orthorhombic Ba2H2O (space group Ibam)
functional: HSE06 hybrid DFT
computed minimum direct band gap: 3.60 eV
computed SOC-corrected band gap: 3.49 eV